First-principles data

At the MACE-MPA-0 (machine-learned potential) level, CrZr$_{2}$HfC$_{4}$ (space group P1) (P1 ordered phase) shows an atomic volume of 12.1 Å³ per atom.
According to r²SCAN-L, PtB (space group I4/mmm) has a computed bandgap of 0.00 eV.
At the r2SCAN meta-GGA level, Ni$_{2}$Ru$_{2}$Ge$_{3}$Si (space group Pm) shows a lattice constant a of 5.483 Å, a unit-cell edge length b of 3.151 Å, a c of 6.415 Å, a ρ of 8.470 g/cc, an average nearest-neighbor distance of 2.381 Å and a conventional unit-cell parameter β of 90.11 deg.
At the HSE06 hybrid DFT level, AuTa$_{2}$ (space group C2/m) (fixed V$_{2}$Au cell) shows a computed bandgap of 0.00 eV.
At the PET-MAD-S 1.6 (machine-learned potential) level, Pt$_{7}$Ta (space group Fm$\bar{3}$m) shows a longitudinal wave velocity of the polycrystalline aggregate of 4.219 km/s, an isotropic aggregate V$_{S}$ of 2.176 km/s and a Θ$_{D}$ (elastic) of 290.7 K.
At the DFT (PBEsol) level, Cs2NaVClF5 (space group I4mm) (spins ferromagnetic) shows a lattice constant a of 6.367 Å, a c of 9.256 Å, a ρ of 4.162 g/cc and an average nearest-neighbor distance of 2.264 Å.
According to MACE-MPA-0 (machine-learned potential), Al$_{3}$Ir$_{4}$Fe (space group P4/mmm) has an atomic volume of 13.7 Å³ per atom.
At the DFT (PBEsol) level, CuGe2As3 (space group Imm2) shows a formation energy of -0.01 eV atom⁻¹.
According to r2SCAN meta-GGA, MgCu$_{4}$Zr (space group F$\bar{4}$3m) has a density of states within about 0.2 eV of the Fermi energy of 0.404 states/eV per atom, a polycrystalline shear modulus in the Voigt-Reuss-Hill approximation of 61.10 GPa, a polycrystalline Young's modulus (Hill) of 158.1 GPa, an elastic constant C$_{11}$ of 190.3 GPa, an elastic constant C$_{12}$ of 96.63 GPa and an elastic constant C$_{44}$ of 73.00 GPa.
At the HSE06 hybrid DFT level, Fe$_{2}$CuInSe$_{4}$ (space group I$\bar{4}$2m) shows a magnetization M of 0.00 μB per atom.
According to DFT (PBEsol), RuKO$_{3}$ (space group P2$_{1}$/m) has a formation energy of -1.24 eV atom⁻¹.
According to DFT (PBEsol), Nb$_{2}$CdCa$_{3}$O$_{9}$ (space group P$\bar{3}$m1) (remark: doubtful) has a directionally averaged hole effective mass (harmonic mean) of 1.199 m_0.
According to DFT (PBEsol), ordered Sb$_{0.5}$P$_{3.5}$Al$_{3}$ (space group R3m) has a density of states within about 0.4 eV of the Fermi energy of 0.212 states/eV per atom.
According to PET-OMat-S (machine-learned potential), YPt5 (space group Cm) has a formation energy of -0.62 eV atom⁻¹.
According to r2SCAN meta-GGA, Ag$_{2}$InYBa$_{2}$S$_{2}$Se$_{4}$ (space group C2/m) (ε = +1.5% along [100], all other strain components zero) has a directionally averaged hole effective mass (harmonic mean) of 0.526 m_0, an E$_{strain}$ of 1.264 meV per atom and an applied uniaxial stress (σ > 0 for tension) of 1.034 GPa.
According to MACE-MPA-0+D3(BJ) (machine-learned potential), ZrHf$_{2}$S$_{3}$Se$_{3}$ (space group Cm) has a formation energy of -1.53 eV atom⁻¹.